Simulation summary

Crystal  Space group  Case  Method  Remark  Result
Ba2Cu4AsSb3  #21  Cd incorporated on the Sb sublattice (Cd_Sb) (4-fold site), site fraction 1/9  OFR2  -  density of states within about 0.4 eV of the Fermi level 0.348 states/eV per atom
NbS  #156  Cr incorporated on the Nb sublattice (Cr_Nb), site fraction 1/18  DFT-HSE06  -  density of states within about 0.4 eV of the Fermi level 0.457 states/eV per atom; spin polarisation near the Fermi level -3.61 %; net spin moment of the cell 3.732 μB; largest spin moment on one atom 3.710 μB
Pd3SbO8  #166  neutral H interstitial defect (H_i), supercell size: 24 atoms  DFT-PBEsol  -  density of states within about 0.4 eV of the Fermi level 0.366 states/eV per atom
Hf3S2SeTe3  #8  -  HISS  -  density of states within about 0.4 eV of the Fermi level 0.045 states/eV per atom
NbRuRhPt  Pmmm  neutral Rh vacancy, 32-atom cell  v2-sregTM  -  density of states within about 0.4 eV of the Fermi level 0.659 states/eV per atom
YbAs  Fm-3m  Ti substituting for Yb, 1 in 16  SOGGA  -  density of states within about 0.4 eV of the Fermi level 0.199 states/eV per atom
PtAu3Pd2Cu6  #107  -  DFT-r2SCAN  -  density of states within about 0.4 eV of the Fermi level 0.347 states/eV per atom; energy of mixing from Pt2PdCu3 and Au2PdCu3 in the P4/mmm structure -8.526 meV/atom
Yb3Pt4  #148  Pd incorporated on the Pt sublattice (Pd_Pt) (site 1 of 3), site fraction 1/16  DFT-PBEsol  -  density of states within about 0.4 eV of the Fermi level 6.574 states/eV per atom
VWGeSi3  #38  neutral Ge vacancy (Vac_Ge), supercell size: 36 atoms  HISS+SOC  -  density of states within about 0.4 eV of the Fermi level 0.307 states/eV per atom
HfTiInAl  #99  neutral Al vacancy (V_Al), supercell size: 32 atoms  r²SCAN+SOC  -  density of states within about 0.4 eV of the Fermi level 0.770 states/eV per atom
SnSi5  P3m1  Ge substituting for Si (site 5 of 10), 1 in 30  DFT-HSE06  -  density of states within about 0.4 eV of the Fermi level 0.051 states/eV per atom
K3Ag2F7  #68  -  DFT-HSE06  -  density of states within about 0.4 eV of the Fermi level 0.197 states/eV per atom
MnFe5PdNi3  #99  -  DFT-PBEsol  doubtful  density of states within about 0.4 eV of the Fermi level 0.925 states/eV per atom; spin polarisation near the Fermi level -17.50 %; largest spin moment on one atom 2.671 μB
W2TlInO2Br8  #2  -  r²SCAN+rVV10  -  density of states within about 0.4 eV of the Fermi level 0.543 states/eV per atom; energy of mixing from WTlOBr4 and WInOBr4 in the C2/m structure -1.351 meV/atom
MgNiSi  #129  neutral native Mg interstitial (Mg_i), supercell size: 48 atoms  DFT-r2SCAN  doubtful: a label or description may not fit the structure that was computed  density of states within about 0.4 eV of the Fermi level 0.467 states/eV per atom
Sc5SbSe5  #12  -  DFT-r2SCAN  -  density of states within about 0.4 eV of the Fermi level 0.378 states/eV per atom